Computed values

Within MACE-MPA-0 (machine-learned potential), TiZrGe2O8 [Immm, no. 71] is found to have a volume per atom of 10.9 Å³/atom.